Calculations on CsVAs2O7 (C2) (+4.5% biaxial strain in the (010) plane, other dimensions held) with r²SCAN yield a largest spin moment on one atom of 1.862 μB, an energy relative to the unstrained cell of 15.24 meV/atom and a mean in-plane stress, positive in tension of 3.020 GPa. Calculations on Nb2Mo2Cr6CoNi (P2/m) with PBEsol yield a volume of 12.8 Å³ per atom. Calculations on HgAsP (C2, monoclinic) (-1.2% strain applied along the [010] axis) with PBEsol yield a lattice constant a of 6.974 Å, a lattice constant b of 5.468 Å, a lattice constant c of 6.904 Å, a density of 7.981 g/cm³, a mean distance to the nearest neighbour of 2.470 Å and a shortest distance from Hg to its first shell of neighbours of 2.747 Å. Calculations on BiSbTe (P4/nmm) with PBEsol yield a lowest optical phonon at the zone centre (negative if imaginary) of -33.30 cm⁻¹. With PBEsol, we obtain for Ca2Au2Ga3Al (Cm) (at 4 GPa) a volume of 18.5 Å³ per atom. With mBEEF, we obtain for Hf2Ir2CoNiAl2 (P-4m2, tetragonal) a net magnetic moment of 0.15 μB per atom. With HSE06, we obtain for La2Y2In2O (I4/mmm, tetragonal) a volume of 27.5 Å³ per atom. Calculations on BeZn3TeS3 (Imm2) (Cm order with 42% unlike pairs) with LDA+U yield a volume of 18.7 Å³ per atom. Calculations on Zr3NbTi2Ge4 (Amm2, orthorhombic) with WC yield a density of states within about 0.2 eV of the Fermi level of 0.860 states/eV per atom. With SevenNet-l3i5 (machine-learned potential), we obtain for Li2AlH5 (P4/mmm, tetragonal) a lowest optical phonon at the zone centre (negative if imaginary) of -519.5 cm⁻¹. With MACE-MPA-0 (machine-learned potential), we obtain for CrFeRhGe (F-43m, cubic) a volume of 13.1 Å³ per atom. With PET-OMAD-S (machine-learned potential), we obtain for TiIrCu4 (F-43m, cubic) a volume of 12.3 Å³ per atom. With LDA, we obtain for BaMoSe3 (P63/mmc) (at 4 GPa) a net magnetic moment of 0.25 μB per atom. With r²SCAN, we obtain for Co2Pt (C2/m, monoclinic) (FM) a density of states within about 0.4 eV of the Fermi level of 0.896 states/eV per atom, a spin polarisation near the Fermi level of -69.91 % and a largest spin moment on one atom of 2.091 μB. With PET-MAD-S 1.6 (machine-learned potential), we obtain for NaAg2AlF6 (Fm-3m, cubic) a formation energy of -2.65 eV per atom. Calculations on HfTiRhCu3 (P4mm, tetragonal) with PBEsol+DMFT yield a calculated band gap of 0.00 eV. Calculations on CaWS4 (I41/a, tetragonal) with PET-MAD-S 1.6 (machine-learned potential) (remark: without LO-TO splitting) yield a highest zone-center phonon frequency of 472 cm⁻¹. With HSE06, we obtain for YCu2GeP (I4mm) a volume of 16.1 Å³ per atom. With PBEsol, we obtain for weberite-type La3NbO7 (Pnma, orthorhombic) ((100)-plane biaxial strain: -1.2%) (remark: doubtful) a mean electron effective mass of 1.54 electron masses. With B1WC, we obtain for LuSiNO2 (Imma, orthorhombic) a calculated smallest direct gap of 3.504 eV and a median energy of the optical transitions of 10.53 eV. With MACE-MPA-0 (machine-learned potential), we obtain for Y3Ni4Sn4 (Immm, orthorhombic) a shear modulus (Hill average) of 39.50 GPa, a Young's modulus (Hill average) of 104.3 GPa, a Poisson's ratio (Hill average) of 0.320, a longitudinal speed of sound in a polycrystal of 4.512 km/s, a transverse speed of sound in a polycrystal of 2.321 km/s and an elastic Debye temperature of 284.6 K. With optPBE-vdW, we obtain for Ta6Al7 (R-3m) (-1% uniaxial strain along [11-20]) a density of states within about 0.4 eV of the Fermi level of 0.605 states/eV per atom, an energy relative to the unstrained cell of 1.245 meV/atom and a uniaxial stress, positive in tension of -2.466 GPa. With r²SCAN, we obtain for BaCo3O4 (Cmmm, orthorhombic) (remark: doubtful: it includes the strain energy of another functional's geometry) a formation energy of -1.42 eV per atom. Calculations on HgAl4As4Se (R3m, rhombohedral) (lattice fixed to that of HgGa4As4Se) with mBEEF yield a calculated band gap of 1.54 eV.